Simulation summary

At the r²SCAN level, CsPbF3 (space group R3c) shows a magnetic moment of 0.00 μB per atom.
According to r2SCAN+rVV10, Ag2WS4 (space group I-42m) has a magnetic moment of 0.00 μB per atom.
According to r²SCAN, MgRuRhSb (space group P4/nmm) has a magnetic moment of 0.00 μB per atom.
According to r2SCAN+rVV10, Hg3SbAsS3 (space group P3) has a magnetic moment of 0.00 μB per atom.
At the r2SCAN+rVV10 level, Th2ONTe2 (space group Immm) shows a magnetic moment of 0.00 μB per atom.
At the r²SCAN level, Ag6Cr2O9 (space group R-3) shows a magnetic moment of 0.00 μB per atom.
At the r2SCAN+D4 level, NCl5 (space group R3m) shows a magnetic moment of 0.00 μB per atom.
According to r2SCAN+rVV10, Fe2SnI8 (space group C2/m) has a magnetic moment of 0.00 μB per atom.
At the r²SCAN level, Hf3W2Ge3C (space group P6_3/mcm) shows a magnetic moment of 0.00 μB per atom.
According to r²SCAN, MgCo2Sn (space group I4/mmm) has a magnetic moment of 0.00 μB per atom.
According to r2SCAN+U, Li2CrTiO4 (space group Imma) has a magnetic moment of 0.25 μB per atom.
According to r²SCAN, Rb2ZnPdF6 (space group I4/m) has a magnetic moment of 0.00 μB per atom.
According to r2SCAN+rVV10, ordered SrZnSb1.5As0.5 (space group I4mm) has a magnetic moment of 0.00 μB per atom.
At the r²SCAN level, ScMn2Co3 (space group R-3m) shows a magnetic moment of 1.96 μB per atom.
At the r²SCAN level, K3TaSe6 (space group P-42m) shows a magnetic moment of 0.00 μB per atom.
At the r²SCAN level, Sr2GdTaO6 (space group I4/m) (remark: the magnetic order is undecided) shows a magnetic moment of 0.70 μB per atom.
According to r²SCAN, Ti2Ga2Al3Ge (space group C222) has a magnetic moment of 0.00 μB per atom.
At the r2SCAN+rVV10 level, ScCrBr6 (space group P-31c) shows a magnetic moment of 0.00 μB per atom.
According to r²SCAN, SnNb5Se8 (space group C2/m) has a magnetic moment of 0.00 μB per atom.
At the r²SCAN level, Rb2O2 (space group P6_2) shows a magnetic moment of 0.00 μB per atom.
According to GGA-PBE, CsSrVO4 (space group P3) has a magnetic moment of 0.00 μB per atom.
At the HSEsol level, FrLuSiS4 (space group P2_12_12_1) shows a magnetic moment of 0.00 μB per atom.
According to r2SCAN+U, Pb3W2Tc2O13 (space group P1) has a magnetic moment of 0.00 μB per atom.
According to r²SCAN, BaTiTe3 (space group Cmc2_1) has a magnetic moment of 0.00 μB per atom.